Calculations on a free-standing 2D crystal of diarsenic triselenide (in-plane uniaxial ε = +2.4%, ⊥ shortest lattice translation, other dimensions kept constant) with DFT-PBE yield a mean distance to the nearest neighbour of 2.521 Å, a height between the outermost atoms of 5.693 Å, a shortest distance from Se to its first shell of neighbours of 2.426 Å and a longest distance from Se to its first shell of neighbours of 2.825 Å.